Calculated properties

Task: estimate the DFT (LDA) result for HgZn3S2Se2 (#6) (+3% uniaxial deformation along [100]).
Answer: theoretical Eg (direct) 0.584 eV

Q: What does RS-DDH give for Sr2ZnSe2F2 (#115) (in the Sr2ZnTe2F2 lattice)?
A: The theoretical Eg (direct) is 2.907 eV.